First-principles data

* sulvanite-type Cu3TaSe4 (space group P-43m): DFT-HSE06 formation energy from the elements -0.7 eV atom⁻¹